Computed values

Within r2SCAN on r2SCAN+rVV10 geometries, the reaction Al-O + HBr → Al-Br + H-O of one molecule with one Al-O bond in glassy Al<sub>2</sub>SiO<sub>5</sub> (at one 1.81 Å bond picked as typical, with the attacked Al bonded to 4 O, and the leaving O to 3 Al at angles of 110° and 115° to the bond) (remark: the same calculation in r2SCAN+rVV10 missed its lab check on reaction energies; a learned potential made the glass; other bonds change too; the search is unsure in glasses with a metal; the attacked bond doesn't fully break; the search may have missed a lower form) is found to have a reaction energy relative to the gas-phase molecule and the pristine glass (negative = exothermic) of 1.34 eV.
Within r2SCAN+rVV10//rev-vdW-DF2, Hacac adsorbed on Ni/Si-terminated NiSi(010) (axes b < a < c) (Hacac: acetylacetone (enol)) (remark: the same calculation in rev-vdW-DF2 missed its lab check) is found to have a binding energy to the surface (negative if bound) of -2.78 eV and a ΔE<sub>f</sub> (vs. CH<sub>4</sub>(g), H<sub>2</sub>O(g), H<sub>2</sub>(g)) of 3.24 eV.
Ag on Pd's site in free-standing monolayer PdS2 (pentagonal) was studied in rev-vdW-DF2 (remark: a lower bound, as the guest's own compounds aren't counted; not checked against measurements), where its defect formation energy in the neutral charge state, S-rich limit, bulk fcc Ag as the Ag reservoir equals 0.73 eV and its defect formation energy in the neutral charge state, Pd-rich limit, bulk fcc Ag as the Ag reservoir equals 1.31 eV.
2H-phase MoS<sub>2</sub> (P63/mmc) with 4.17% Fe-for-Mo substitution (dopant concentration 7.7×10²⁰ cm⁻³) (bulk layered crystal, periodic array of neutral dopants, at the undoped r2SCAN+rVV10 lattice, second-lowest competing form, site symmetry -6m2) was studied in r2SCAN+rVV10 (remark: not checked against measurements), where its energy difference from the preferred form (site symmetry mm2) equals 0.09 eV, its average distance from Fe to its nearest neighbors equals 2.422 Å, its Fe off-center displacement equals 0.00 Å and its mag. moment/dopant equals 2.01 μ_B.
the reaction TiBr4* → TiBr3* + Br* on Al-terminated γ-TiAl(110) precovered with 6.6 C2H5 per nm² (1.37 nm² cell) was studied in harmonic transition-state theory on optB88-vdW//rev-vdW-DF2 (remark: the same calculation in rev-vdW-DF2 missed its lab check on clean surfaces' barriers; the surface itself rearranges; the program warned about an electronic state; the barrier may be too high, as the path starts above the reactants' lowest state; the layer rearranges into a higher form than its reference, and a lower one may exist; may include a further rebuilding of the surface; may be too fast, as any rise to the separated fragments isn't counted), where its log10 k<sub>fwd</sub> (s⁻¹) at 200 °C equals -9.9, its log10 k<sub>fwd</sub> (s⁻¹) at 300 °C equals -6.0 and its log10 k<sub>fwd</sub> (s⁻¹) at 400 °C equals -3.3.
the reaction Sc(cyclo[C(CH2)CHCHCHCH])(MeCp)2* → Sc(MeCp)2* + cyclo[C(CH2)CHCHCHCH]* on Al/Sc-terminated Al3Sc(111) was studied in harmonic transition-state theory on optB88-vdW//rev-vdW-DF2 (remark: the same calculation in rev-vdW-DF2 missed its lab check on barriers; the surface itself rearranges), where its base-10 logarithm of the per-site reverse rate constant in s⁻¹ at 300 °C and unit coverages equals 6.9.
the reactant complex (RC) of the protolysis MoCl<sub>5</sub>(g) + CH<sub>3</sub>CH<sub>2</sub>OH(g) → Mo(CH<sub>3</sub>CH<sub>2</sub>O)Cl<sub>4</sub>(g) + HCl(g) (doublet) was studied in PW6B95-D3(BJ)//ωB97X-D3(BJ) (remark: not checked against measurements), where its ΔH(298 K) relative to separated reactants equals -70.3 kJ mol⁻¹.
Within HISS, substitutional Sn on the Zn site in ZnTe (net spin 0 μB at charge +2 and 1 μB at charge +1) is found to have a ΔQ in the one-dimensional configuration coordinate diagram (+2/+1) of 3.38 amu^½ Å and a peak atomic displacement for the +2/+1 charge-state pair of 0.13 Å.
Within RPBE//rev-vdW-DF2, H<sub>2</sub>* dissociation to 2 H* on Al<sub>3</sub>Ta(110) (Al-terminated, 6.5 I/nm² precoverage) (1.4 nm² cell) (remark: the layer has a lower arrangement that the search missed; the layer rearranges into a higher form than its reference, and a lower one may exist; the saddle is mainly another motion than the bond's breaking; it binds differently on the clean surface) is found to have a difference in gas-referenced transition-state energy between the covered and clean surfaces (covered − clean) of -0.10 eV.
Within RPBE on rescaled r2SCAN geometries, a single O atom inserted into amorphous W<sub>64</sub>B<sub>20</sub>N<sub>16</sub> (mean over cells, without zero-point energy) (remark: not checked against measurements; an unconverged hop may be higher; for H in metallic glasses such barriers are mostly above the measured ones; a learned potential made the glass) is found to have an E<sub>a</sub>,perm (per atom, vs. triplet O<sub>2</sub> gas) of -0.02 eV.
Within r2SCAN+rVV10, a wurtzite-type AlN(0001) capacitor with Ti-terminated TiN(111) electrodes at zero bias (8 cation planes thick, rock-salt TiN strained to fit the film, abrupt single-domain model, with 1/3 N removed for each outermost cation at its top interface, polarized away from the top interface, planes counted from the interface that the polarization points away from) (remark: not checked against measurements) is found to have an average cation charge from Bader analysis in cation layer 1 of 1.65 e, an average cation charge from Bader analysis in cation layer 2 of 2.39 e, an average cation charge from Bader analysis in cation layer 3 of 2.40 e, an average cation charge from Bader analysis in cation layer 4 of 2.40 e, an average cation charge from Bader analysis in cation layer 5 of 2.40 e and an average cation charge from Bader analysis in cation layer 6 of 2.40 e.
Within harmonic transition-state theory on rev-vdW-DF2, the reaction TiCp(NH)Cl3* + H* → TiCp(NH)Cl2* + HCl* on N/Ti-terminated TiN(100) (remark: this method missed its lab check on barriers; a reactant or product has no intact minimum) is found to have a base-10 logarithm of the per-site forward rate constant in s⁻¹ at 200 °C and unit coverages of -5.0, a base-10 logarithm of the per-site forward rate constant in s⁻¹ at 300 °C and unit coverages of -1.8 and a base-10 logarithm of the per-site forward rate constant in s⁻¹ at 400 °C and unit coverages of 0.4.
H diffusion along the Ir(111)/Al-terminated α-Al<sub>2</sub>O<sub>3</sub>(0001) coincidence interface (matched at 3:1 surface cells, rotated by 30°, Al2O3 strained by -1.1% and -1.1%) was studied in RPBE (remark: the same calculation in r2SCAN missed its lab check; an idealized interface; the cell's two interfaces act on each other across the thin layer), where its activation energy for migration of interstitial H along [-101] equals 0.32 eV and its activation energy for migration of interstitial H along [1-21] equals 0.32 eV.
Within r2SCAN on HSE06 geometries, substitutional Co on the Si site in 3C-SiC in No. 216 (3C polytype, charge -2, spin 3/2, about Td symmetry, nucleus: C with 4 Si at 1.87 to 1.90 Å, 4.77 Å from the atom with the most spin, mean of 12 alike) is found to have a ∫(ρ↑ − ρ↓) dV over the atom's Voronoi cell of 0.010 electrons.
Ge on Al's site next to Hf on Al's site in wurtzite AlN in P63mc (charge -1, spin 1/2, about Cs symmetry, nucleus: N with 3 Al at 1.86 to 1.89 Å and 1 Hf at 2.11 Å, 2.11 Å from the atom with the most spin, mean of 2 alike) was studied in DD-PBE0 on HSE06 geometries, where its ¹⁴N isotropic hyperfine coupling constant equals 1.67 MHz, its ¹⁴N dipolar HFCC A<sub>dip</sub> (A∥ = A<sub>iso</sub> + 2A_dip) equals 1.46 MHz, its ¹⁴N NQCC equals -0.85 MHz and its ∫(ρ↑ − ρ↓) dV over the atom's Voronoi cell equals 0.043 electrons.
The band of the O-H stretch of OH bonded to Si (one mode per cell) at the reacting site before the step O-Hf(C5H5)(OH)2* + H2O → O-Hf(OH)3* + CpH (earlier: HfCp(NMe2)3 binds at O-H and loses NMe2 as HNMe2, then H2O replaces the grafted group's NMe2 with OH, releasing HNMe2 (twice)) on α-cristobalite SiO<sub>2</sub>(101) with a single-silanol density of 4.9 nm⁻² (1.6 nm² cell) was studied in rev-vdW-DF2 (remark: not checked against measurements), where its infrared intensity per cell for polarization perpendicular to the surface equals 4.1 km/mol.
A Zn atom (bonded to 4 O; 3.63 Å from the defect) at an O vacancy holding one H (charge +1; as H on metal; the missing O was bonded to 1 Ga and 2 Zn; nearest metals Ga at 1.8 Å, Zn at 1.9 Å, Zn at 2.4 Å, Zn at 3.3 Å and Zn at 3.6 Å) in Ga-Zn-O in the amorphous phase (Ga:Zn at. ratio 1:5) was studied in HSE06 on r2SCAN geometries (remark: such values missed their lab check; a learned potential made the glass), where its ⁶⁷Zn C_Q equals -27.0 MHz.
Within RPBE//rev-vdW-DF2, the reaction Rh(EtCp)(chd)(g) + 14 H2O(g) → Rh(s) + C6H6(g) + 7 CO2(g) + 39/2 H2(g) (chd: 1,3-cyclohexadiene) (remark: this method missed its lab check, putting depositions too far uphill) is found to have a ΔE<sub>el</sub> for the reaction of 5.68 eV, a Δ<sub>r</sub>G at 200 °C, p<sub>i</sub> = 1 bar for every gas of -4.37 eV, a Δ<sub>r</sub>G at 300 °C, p<sub>i</sub> = 1 bar for every gas of -5.74 eV and a Δ<sub>r</sub>G at 400 °C, p<sub>i</sub> = 1 bar for every gas of -7.16 eV.
Pd diffusion via vacancies in HfN in No. 225 (on N's site, paired with a vacancy of N) was studied in RPBE on r2SCAN geometries (remark: not checked against measurements), where its solute–vacancy binding enthalpy at 0 K (positive when the pair is bound) equals 0.03 eV.
Within r2SCAN+rVV10, Ti(NMe2)4 adsorbed on bare Si0.5Ge0.5(100), with buckled dimers (p(2×2)) (coverage 0.82 per nm², intact) (remark: partly dissociated, with a bond stretched by over 18%; one random arrangement of the alloy) is found to have a shortest bond from adsorbate Ti to surface Ge of 2.96 Å, a shortest bond from adsorbate N to surface Si of 1.85 Å, a largest adsorption-induced change in Ti-N bond length of 0.363 Å, a largest adsorption-induced change in C-N bond length of 0.040 Å and a largest adsorption-induced change in C-H bond length of -0.010 Å.
Interstitial Na at the perfect screw dislocation in CdTe in F-43m (Burgers vector 1/2⟨110⟩, line along ⟨110⟩, core structure: shuffle set, in the middle of a six-membered ring, one defect per 18.5 Å of line) was studied in r2SCAN (remark: this method missed its lab check in Si; the core shifts or is rebuilt, so it depends on the defects' spacing), where its dislocation binding energy of the defect with charge +1, positive if attractive equals 0.18 eV.
TaCl<sub>5</sub>* scission to TaCl<sub>4</sub>* + Cl* on Si-terminated TaSi<sub>2</sub> (10-12) precovered by 7.9 Cl nm⁻² (1.53 nm² cell) was studied in r2SCAN+rVV10//rev-vdW-DF2 (remark: the same calculation in rev-vdW-DF2 missed its lab check on clean surfaces' barriers; the layer has a lower arrangement that the search missed; the saddle has no imaginary mode on a rigid slab; the surface itself rearranges; counts from the reactant's rearranged layer; the top may be too high, as its layer is in a higher form than the reactant's; may include a further rebuilding of the surface), where its transition-state energy referenced to the vapour-phase reactant equals 1.49 eV.
A C atom (in C4H10O2P; bonded to 3 H and C) of reacted BuPO3H2 (split into C4H10O2P (on W) and OH (on W)) on pristine W(110) (coverage 0.67 per nm²) was studied in r2SCAN+rVV10 (remark: other products may be lower), where its bond distance R(C–H) equals 1.09 Å, its bond distance R(C–C) equals 1.52 Å and its z coordinate relative to the highest non-hydrogen atom of the slab without adsorbate equals 3.8 Å.
Zn migration by the vacancy mechanism in Ti2AlN in P63/mmc (on Al's site, paired with a vacancy of Al) was studied in RPBE on r2SCAN geometries (remark: the same calculation in r2SCAN missed its lab check; diffusion in real samples may be far faster), where its Q with thermal equilibrium vacancies (relative to bulk Al) equals 3.66 eV.